Q: What does DFT-r2SCAN give for a neutral Sc-on-Bi antisite in Sc10Ga3Bi3 (P-62m, hexagonal) (supercell size: 32 atoms)?
A: The mean outward shift of the defect site's first shell of neighbours is -0.040 Å and the largest shift of a host atom is 0.228 Å.

Q: What does BEEF-vdW give for the (001) Pd2B surface (Pnnm, orthorhombic) (6.2 Å thick)?
A: The calculated band gap is 0.00 eV.

Task: estimate the DFT-HSE06 result for Zn4In4PO9 (Cm, monoclinic) (close dopant pair).
Answer: calculated widest gap near the Fermi level 0.901 eV and calculated gap between filled and empty levels 0.901 eV

Task: estimate the DFT-HSE06 result for a neutral Ta-on-W antisite (next to 3 Mo, 4 Ta and 1 W) in Ta3W4Mo2 (P-3m1, trigonal) (pure-element reservoirs, 36-atom supercell) (remark: doubtful: it includes the strain energy of another functional's geometry).
Answer: formation energy -0.01 eV

Q: What does r²SCAN+rVV10 give for HfNi2Cu (I4/mmm)?
A: The density of states within about 0.4 eV of the Fermi level is 0.384 states/eV per atom.

Q: What does HISS give for the (100) Fr2AgAuCl6 surface (I4/mmm, tetragonal) (7.2 Å thick)?
A: The calculated band gap is 2.97 eV.

Q: What does PET-OMat-S (machine-learned potential) give for the (10-10) ε-tantalum(III) nitride surface (P-62m, hexagonal) (12.0 Å thick)?
A: The surface energy is 2.12 J/m2.

Task: estimate the r²SCAN-L result for La2CdAs4 (P-4m2, tetragonal).
Answer: density of states within about 0.4 eV of the Fermi level 0.248 states/eV per atom

Task: estimate the PBEsol+D3 result for In5AlP3As3 (P1, triclinic).
Answer: calculated widest gap near the Fermi level 0.389 eV and calculated gap between filled and empty levels 0.389 eV

Task: estimate the MACE-MPA-0+D3(BJ) (machine-learned potential) result for Cu substituting for Ag in Ag2HgSnSe2Te2 (C2) (1 in 8).
Answer: substitution energy -0.06 eV

Q: What does DFT-r2SCAN give for the (001) WRu12 surface (Im-3, cubic) (7.1 Å thick)?
A: The density of states within about 0.2 eV of the Fermi level is 1.181 states/eV per atom.

Q: What does SOGGA give for a neutral native C interstitial in Ti6CO2 (Pnnm, orthorhombic) (pure-element reservoirs, 36-atom supercell) (remark: doubtful: it includes the strain energy of another functional's geometry)?
A: The formation energy is -1.51 eV.

Task: estimate the SG4 result for the (010) Cs2Tl3Cl5 surface (C2/m, monoclinic) (9.1 Å thick) (remark: doubtful: it includes the strain energy of another functional's geometry).
Answer: surface energy 0.09 J/m2

Task: estimate the DFT-PBEsol result for a Ti dopant on a Zr site in Zr3Zn3N (Fd-3m, cubic) (sublattice concentration 1/12).
Answer: substitution energy 0.24 eV

Task: estimate the DFT (LDA) result for a Sn dopant on a Sb site in CdSb2O6 (P-31m, trigonal) (sublattice concentration 1/6) (remark: doubtful: it includes the strain energy of another functional's geometry).
Answer: substitution energy 1.62 eV

Task: estimate the r²SCAN+SOC result for the (100) Pt5Cu2Ga surface (Pbam, orthorhombic) (5.4 Å thick).
Answer: calculated band gap 0.00 eV